Simulation summary

1. Al5P3Sb2 (Imm2): PET-OMAD-S (machine-learned potential) Debye temperature from elastic wave velocities 379.5 K
2. AlB2-type titanium diboride (P6/mmm), Pb dopant on a Ti site, substitution level 1/8: r2SCAN energy of substitution 10.1 eV
3. Sn<sub>5</sub>Si<sub>4</sub>Ge (Cm): mBEEF mean density of states in a window of roughly ±0.4 eV centred on E<sub>F</sub> 0.052 states/eV per atom
4. karrooite (magnesium dititanate), C dopant on an O site (next to 2 Mg and 2 Ti), substitution level 1/30: PBEsol total magnetic moment per cell 2 μ_B, highest spin moment of any atom 1.021 μ_B
5. cesium lithium bromide Cs<sub>3</sub>Li<sub>2</sub>Br<sub>5</sub> (Imm2), neutral Li monovacancy, cell size N<sub>atoms</sub> = 30: HSE06 theoretical max. energy gap near E<sub>F</sub> 3.538 eV, theoretical energy gap between occupied and unoccupied states 1.456 eV, total magnetic moment per cell 1 μ_B, highest spin moment of any atom 0.405 μ_B
6. Cd3ZnS2Te2 (P3m1): HSE06 theoretical max. energy gap near E<sub>F</sub> 0.963 eV, theoretical energy gap between occupied and unoccupied states 0.963 eV
7. magnesium silicide Mg<sub>3</sub>Si<sub>2</sub> (P4/mbm): r2SCAN+SOC mean density of states in a window of roughly ±0.4 eV centred on E<sub>F</sub> 0.263 states/eV per atom
8. SrPt2CuSi2 (P-3m1), (10-10) surface, 3.6 Å film: HSE06 theoretical electronic band gap 0.0 eV
9. Cd<sub>5</sub>ZnS<sub>3</sub>Te<sub>3</sub> (Cm), neutral Cd interstitial, cell size N<sub>atoms</sub> = 36: LDA (remark: doubtful) total magnetic moment per cell 0.008 μ_B
10. tantalum germanide Ta<sub>3</sub>Ge<sub>2</sub> (P4/mbm), (100) slab, 3.4 Å thin film: r2SCAN mean nearest-neighbor separation 2.698 Å, slab thickness between the outermost nuclei 2.336 Å, smallest interatomic separation 2.665 Å
11. intermetallic MoCoGa (F-43m), (110) slab, 5.9 Å thin film: WC (remark: doubtful: it includes the strain energy of another functional's geometry) surface energy per unit area 2.7 J/m^2
12. intermetallic V<sub>4</sub>Ru<sub>4</sub>Ir<sub>5</sub> (I4/m): rev-vdW-DF2 mean density of states in a window of roughly ±0.4 eV centred on E<sub>F</sub> 0.933 states/eV per atom